When Mg3MoN4 (I-43m) is calculated with HSE06, the calculated lowest direct bandgap is 2.03 eV and the density is 4.66 g/cm^3.
We ran HSE06 on rhombohedral Bi5Ir3Mo12O48 (bismuth iridium molybdenum oxide) (R3) and found that its calculated lowest direct bandgap is 3.09 eV.
We ran HSE06 on Hg2Ru2O7 pyrochlore and found that its calculated lowest direct bandgap is 1.22 eV.
When Gd2Ge2O7 (P1) is calculated with HSE06, the calculated lowest direct bandgap is 5.21 eV.